Computed values

According to r2SCAN+rVV10, one Ne atom in a-SiBCN (8 at.% H, Si28B24N54C8H10 supercell) (at the bottleneck in one glass model, encircled by 6 Si, 3 B, 2 C and 7 N atoms, centred 1.53 Å from the closest atom of the undistorted host, tightest contact 1.89 Å from guest Ne to host H) (remark: the glass is a bond-switching model) has a jump length across the barrier of 8.1 Å, a Δr_max of the glass atoms (initial to final state of the jump) of 0.0 Å, a single-hop migration barrier from the shallower site (coarser settings) of 0.52 eV and a single-hop migration barrier from the deeper site (coarser settings) of 0.53 eV. At the r2SCAN+rVV10 level, one H2O molecule in amorphous Al2SiO5 (at one cell's bottleneck, in a ring of 6 Al, 3 Si and 9 O atoms, centred 1.45 Å from the nearest atom of the undisturbed glass, closest contact H to O 1.65 Å) (remark: a learned potential made the glass; bonds of the glass change; for the intact gas, which may also react with the glass; one of the path's saddles is unconfirmed, so the barrier may be too low; a lower path may be missing) shows a jump length across the barrier of 2.1 Å, a Δr_max of the glass atoms (initial to final state of the jump) of 1.5 Å, a single-hop migration barrier from the shallower site (coarser settings) of 0.56 eV and a single-hop migration barrier from the deeper site (coarser settings) of 1.09 eV. At the r2SCAN+rVV10 level, one Kr atom in amorphous Si2N2O (at one cell's bottleneck, in a ring of 6 Si, 5 N and 1 O atoms, centred 1.72 Å from the nearest atom of the undisturbed glass, closest contact Kr to Si 2.35 Å) (remark: a learned potential made the glass; bonds of the glass change) shows a jump length across the barrier of 6.3 Å, a Δr_max of the glass atoms (initial to final state of the jump) of 0.3 Å, a single-hop migration barrier from the shallower site (coarser settings) of 4.41 eV and a single-hop migration barrier from the deeper site (coarser settings) of 6.11 eV. At the r2SCAN+rVV10 level, one Ar atom in hydrogenated a-C containing 36 atom % H (C96H54 supercell) (closest guest–host pair Ar···H at 1.93 Å, in one cell's bottleneck centred 1.46 Å from the nearest atom of the glass without the guest) (remark: the glass is a bond-switching model) shows a jump length across the barrier of 6.9 Å, a Δr_max of the glass atoms (initial to final state of the jump) of 0.2 Å, a single-hop migration barrier from the shallower site (coarser settings) of 2.72 eV and a single-hop migration barrier from the deeper site (coarser settings) of 3.34 eV. According to r2SCAN+rVV10, one HF molecule in amorphous Si4O5N2 (at one cell's bottleneck, in a ring of 6 Si, 3 N and 3 O atoms, centred 2.16 Å from the nearest atom of the undisturbed glass, closest contact H to N 1.48 Å) (remark: a learned potential made the glass; for the intact gas, which may also react with the glass) has a jump length across the barrier of 6.3 Å, a Δr_max of the glass atoms (initial to final state of the jump) of 0.1 Å, a single-hop migration barrier from the shallower site (coarser settings) of 0.91 eV and a single-hop migration barrier from the deeper site (coarser settings) of 1.14 eV. According to r2SCAN+rVV10, one Ar atom in a-HfO2 (bottleneck geometry for a single cell: centre to nearest atom of the empty glass 1.59 Å, ring composition 5 Hf and 5 O, shortest guest–glass separation Ar···O 2.48 Å) (remark: a learned potential made the glass; bonds of the glass change; a lower path may be missing) has a jump length across the barrier of 2.1 Å, a Δr_max of the glass atoms (initial to final state of the jump) of 2.4 Å, a single-hop migration barrier from the shallower site (coarser settings) of 1.10 eV and a single-hop migration barrier from the deeper site (coarser settings) of 1.92 eV. At the r2SCAN+rVV10 level, one NH3 molecule in a-SiOCN (11 at.% H, Si40O40N18C10H14 supercell) (at one cell's bottleneck, in a ring of 8 Si, 2 C, 1 N and 5 O atoms, centred 2.22 Å from the nearest atom of the undisturbed glass, closest contact H to N 1.91 Å) (remark: the glass is a bond-switching model) shows a jump length across the barrier of 2.1 Å, a Δr_max of the glass atoms (initial to final state of the jump) of 1.9 Å, a single-hop migration barrier from the shallower site (coarser settings) of 0.07 eV and a single-hop migration barrier from the deeper site (coarser settings) of 0.80 eV. According to r2SCAN+rVV10, one Ne atom in porous organosilicate glass (SiCOH) with a CH3:Si ratio of 2:3 (Si27C18O45H54 model) (closest guest–host pair Ne···O at 2.94 Å, in one cell's bottleneck centred 2.89 Å from the nearest atom of the glass without the guest) (remark: the glass is a bond-switching model; a lower path may be missing) has a jump length across the barrier of 2.3 Å, a Δr_max of the glass atoms (initial to final state of the jump) of 0.0 Å, a single-hop migration barrier from the shallower site (coarser settings) of 0.00 eV and a single-hop migration barrier from the deeper site (coarser settings) of 0.02 eV.